GGA-PBE gives a (010)-oriented IrPt surface (Pmmn, orthorhombic) (d_slab = 7.7 Å) a WF of 5.55 eV.